Calculated properties

Crystal; Case; Method; Remark; Isotropic ⁸⁹Y hyperfine coupling a [MHz]; Axial ⁸⁹Y hyperfine coupling b (A∥ = a + 2b) [MHz]
cubic O3Y2; N_{O}-V_{Y} pair, charge -1, spin 1/2, on the Y site with 6 O at a mean 2.28 Å, about C1 symmetry, nucleus: Y with 6 O at 2.24 to 2.33 Å, 5.0 Å from the atom with the most spin; DD-PBE0 on HSE06 geometries; "this charge is never the stable one; the isotropic part lacks core polarization"; -1.88; -0.20